Simulation summary

According to PET-MAD-S 1.6 (machine-learned potential), rhombohedral BiSbSeTe2 (R3m, no. 160) (remark: doubtful: it includes the strain energy of another functional's geometry) has a ΔHf of -0.21 eV per atom.

According to MACE-MPA-0 (machine-learned potential), monoclinic InScGaN3 (Cm, no. 8) has a ΔHf of -0.68 eV per atom.